Calculated properties

Task: estimate the r2SCAN meta-GGA result for Ca$_2$MgAg$_3$Zn$_4$ [P$\bar{4}$m2].
Answer: electric field gradient V$_{zz}$ at Ca 1.63 ×10²¹ V/m², asymmetry parameter of the electric field gradient at Ca 0.37, magnitude of the Ca quadrupole coupling constant 1.61 MHz, maximum calcium nuclear quadrupole resonance (NQR) frequency 0.340 MHz, electric field gradient V$_{zz}$ at Mg -0.36 ×10²¹ V/m² and asymmetry parameter of the electric field gradient at Mg 0.00